Simulation summary

amorphous InGaZnO4 of low density (5.24 g/cm³), Zn atom (bonded to 4 O; 3.36 Å from the defect) at an O vacancy holding one H (charge -1; as H on metal; the missing O was bonded to 1 In, 1 Ga and 1 Zn; nearest metals Zn at 1.5 Å, Ga at 1.9 Å, In at 2.2 Å, Zn at 2.7 Å and In at 3.1 Å) / HSE06 on r2SCAN geometries (remark: such values missed their lab check; a learned potential made the glass; metals trap two of the electrons, and in HSE06 such forms are almost never as stable as charge +1; the sign means little, as η is near 1) / C_Q (e²qQ/h) of ⁶⁷Zn 17.7 MHz
OH-terminated amorphous SiO2 (4.1 OH nm⁻²), reaction OH* + HCOOH → O2CH* + H2O, at a gas pressure of 10 Pa, in a 1.45 nm² simulation cell / transition-state theory on rev-vdW-DF2//r2SCAN+rVV10 (remark: this method missed its lab check on sticking probabilities; a higher saddle may lie on the way; an unconfirmed saddle; one patch of a glass that a learned potential made; other bonds change too; the slab has a lower form; with estimated vibrations) / lg(r_net / s⁻¹) per site, competing pathways excluded, T = 150 °C -2.7 / lg(r_net / s⁻¹) per site, competing pathways excluded, T = 250 °C -2.4 / lg(r_net / s⁻¹) per site, competing pathways excluded, T = 350 °C -2.2 / lg(r_net / s⁻¹) per site, competing pathways excluded, T = 450 °C -2.0